Formula, Symmetry, Case, Method, Result, experiment
Ba₂Hg₃As₂O₂, "I4/mmm, No. 139", -, GGA-PBEsol, calculated density 9.110 g/cm3; average nearest-neighbor distance ⟨dNN⟩ 2.618 Å; cell length a 4.491 Å; lattice constant c 19.13 Å; mean distance between the mercury site and the 4 closest atoms 2.613 Å, -
Ge₅C₃, "P4̄3m, No. 215", +2% uniaxial strain along [001], GGA-PBE, calculated density 5.520 g/cm3; average nearest-neighbor distance ⟨dNN⟩ 2.113 Å; minimum first-shell coordination distance d_min of Ge 2.086 Å; first-shell Ge bond distance (max.) 2.299 Å; strain averaged over the two transverse directions -0.488 %, -
In2PAs, P-4m2, -, LDA, calculated density 5.366 g/cm3; average nearest-neighbor distance ⟨dNN⟩ 2.551 Å; cell length a 4.187 Å; lattice constant c 5.923 Å; mean distance between the indium site and the 4 closest atoms 2.565 Å, -
In₂AlGaSe₆, "P6̄m2, No. 187", -, GGA-PBEsol, calculated density 5.460 g/cm3; average nearest-neighbor distance ⟨dNN⟩ 2.567 Å; cell length a 4.173 Å; lattice constant c 16.14 Å; d_avg (Se site to first-shell neighbours) 2.604 Å, -
EuZnSe₂, "R3̄m, No. 166", -, GGA-PBE, calculated density 6.443 g/cm3; average nearest-neighbor distance ⟨dNN⟩ 2.834 Å; cell length a 4.108 Å; lattice constant c 19.85 Å; mean distance between the selenium site and the 6 closest atoms 2.898 Å, -
In₂GaAlP₄, "Cm, No. 8", -, r²SCAN, calculated density 4.087 g/cm3; average nearest-neighbor distance ⟨dNN⟩ 2.411 Å; cell length a 13.30 Å; lattice parameter b 4.006 Å; lattice constant c 6.971 Å; lattice angle β of the conventional cell 99.88 degrees, -
Ga2GeSiO7, Cm, -, GGA-PBEsol, calculated density 4.895 g/cm3; average nearest-neighbor distance ⟨dNN⟩ 1.733 Å; cell length a 6.163 Å; lattice parameter b 8.246 Å; lattice constant c 4.842 Å; lattice angle β of the conventional cell 103.9 degrees, -
rock-salt NaF, "Fm3̄m, No. 225", -, GGA-PBEsol, calculated density 2.806 g/cm3; average nearest-neighbor distance ⟨dNN⟩ 2.316 Å; cell length a 4.632 Å; mean distance between the fluorine site and the 6 closest atoms 2.316 Å, "density = 2.79 g/cm³ (293 K), a = 4.629 Å (rock salt)"